Simulation summary

With optB88-vdW, we obtain for the point defect Zn_Cu in Cu2CdSnSe2Te2 [Fmm2] (1 in every 8 substituted) (remark: doubtful: it includes the strain energy of another functional's geometry) a substitutional energy of -0.47 eV.